Compound, Space group, System, Functional, Remark, Result, measured
MgZnSi2P3N, P1, -, SevenNet-l3i5 (machine-learned potential), -, mixing enthalpy with respect to P21 MgZnSi2N4 and P21 MgZnSi2P4 105.7 meV/atom, -
ordered Sc0.25Ga0.25Al0.5N, P-42m, -, HSE06 hybrid DFT, -, calculated Eg 4.36 eV, -
scandium zinc aluminum oxide ScZnAlO4, R3m, "(11-20) surface, 6.4 Å thick film", DFT (PBEsol), -, electron affinity (EA) 2.97 eV, -
matlockite-type SrFBr, -, "(100) surface, 8.4 Å thick film", DFT (PBE), -, calculated minimum direct band gap 4.418 eV, -
gallium aluminum nitride Ga2AlN3, P3m1, "(11-20) surface, 4.8 Å thick film", RPBE, -, electron affinity (EA) 3.94 eV, -
CoPtNi, P2/m, "(001) surface, 12.8 Å film", DFT (PBE), -, density of states within about 0.2 eV of the Fermi energy 1.258 states/eV per atom; spin polarization near the Fermi level -67.75 %; largest atomic spin magnetic moment 1.914 Bohr magnetons, -
alpha-LiAlO2, R-3m, "Pb substituting for Al, under -0.75% of biaxial strain in the (0001) plane ({111} on the underlying cubic axes), 1 in 7", DFT (PBEsol), -, net spin magnetic moment per cell 1 Bohr magnetons; largest atomic spin magnetic moment 0.277 Bohr magnetons, -
quartz (silicon dioxide), P3_221, "(0001) surface, 7.3 Å thick film", HSE06@PBE, -, VBM depth below vacuum 9.87 eV, SiO2 (amorphous): ionisation energy 9.4 eV
ordered Cd0.5Mg0.5S0.5Se0.5, Pmm2, "P atom occupying a S lattice site, substituted fraction x = 1/8", PET-OMat-S (machine-learned potential), -, substitution energy 2.25 eV, -
ordered Hf0.25Zr0.25Ti0.5N, Pmmm, "neutral Zr vacancy, 32-atom supercell, referenced to the pure elements", PET-OMat-S (machine-learned potential), -, formation energy 3.18 eV, -
indium aluminum phosphide In5Al2P7, R3m, "neutral interstitial Cu, 42-atom supercell, referenced to the pure elements", SevenNet-l3i5 (machine-learned potential), -, formation energy 0.79 eV, -
cobalt metal, -, "(001) film, around 9 Å in thickness", DFT (PBE), -, net magnetization 1.71 μB/atom, -
Hf5ZrAl2N2, Cm, -, r2SCAN meta-GGA, -, calculated Eg 0.00 eV, -
In2AlAsSb2, Cm, "Ge substituting for Al, 1 in 5", WC, doubtful: it includes the strain energy of another functional's geometry, substitution energy 1.14 eV, -
ordered GeSn1.5Si0.5N4, Pm, -, GLLB-SC, -, me* 0.23 m₀, -
In2SeS, R3m, "sheet, 3 layers", PBEsol+D3(BJ), doubtful, VBM depth below vacuum 5.94 eV, -